DFT results

compound; space group; case; method; remark; E_form [eV]
In₃P₂Sb; I-4m2; neutral phosphorus vacancy, 30-atom supercell, elemental reference states; PBEsol; -; 2.3
ordered TiSi₀.₅Ge₀.₅; Pmmm; neutral germanium vacancy, 32-atom supercell, elemental reference states; PET-MAD-S 1.6 (machine-learned potential); -; 1.7
NaBiF6; Fm-3m; neutral Bi interstitial, 32-atom cell, from the pure elements; r²SCAN; doubtful; -3.3
β-silicon nitride; -; neutral nitrogen vacancy (site 1 of 2), in the silicon-rich limit, using a cell of 42 atoms; r²SCAN; -; 4.0
ordered Ge₀.₅Si₂.₅N₄; Pm; neutral native germanium interstitial, 28-atom supercell, elemental reference states; MACE-MPA-0 (machine-learned potential); -; 4.0
Re₃As₂S₃; P-62m; neutral rhenium vacancy, 24-atom supercell, elemental reference states; PBEsol; -; -0.8
Tl₂WCl₆; Fm-3m; neutral hydrogen interstitial, 36-atom supercell, elemental reference states; LDA; -; 2.5
stannite-type CuZn₂InSe₄; -; neutral indium vacancy, 32-atom supercell, elemental reference states; PW91; doubtful: it includes the strain energy of another functional's geometry; 2.6
GaAlP2; Pmn21; neutral P vacancy (next to 1 Al and 3 Ga), under +1.5% of biaxial strain in the (001) plane, 32-atom cell, from the pure elements; revPBE; doubtful: it includes the strain energy of another functional's geometry; 3.4
Mo2SSe2Te; P3m1; neutral Se vacancy (site 2 of 2), 24-atom cell, from the pure elements; MACE-MPA-0+D3(BJ) (machine-learned potential); -; 3.0
TiSnS4; P-3m1; neutral S-on-Sn antisite, under -1.2% of biaxial strain in the (0001) plane, 24-atom cell, from the pure elements; SevenNet-l3i5+D3(BJ) (machine-learned potential); -; 3.1
Al₂CS; R3m; neutral oxygen interstitial, 28-atom supercell, elemental reference states; MACE-MPA-0 (machine-learned potential); -; -1.4
W3MoTe8; P-6m2; neutral Te vacancy (site 3 of 4), 36-atom cell, from the pure elements; PET-OMat-S (machine-learned potential); doubtful: it includes the strain energy of another functional's geometry; 2.7
ordered Hf₀.₅Zr₀.₅N; P-6m2; neutral zirconium vacancy, 36-atom supercell, elemental reference states; PET-MAD-S 1.6 (machine-learned potential); -; 4.0
tin; Fm-3m; neutral oxygen interstitial, 27-atom supercell, elemental reference states; SevenNet-l3i5 (machine-learned potential); -; -1.7
Zr4WC5; R-3m; neutral Zr interstitial, 30-atom cell, from the pure elements; PBE; -; 6.6
Ga₂AlP₃; P3m1; neutral antisite aluminum on the gallium sublattice (site 3 of 4), 48-atom supercell, elemental reference states; MS2; doubtful: it includes the strain energy of another functional's geometry; -0.7
MgHgZnTe₃; P3m1; neutral antisite tellurium on the zinc sublattice, 24-atom supercell, elemental reference states; WC; doubtful: it includes the strain energy of another functional's geometry; 2.2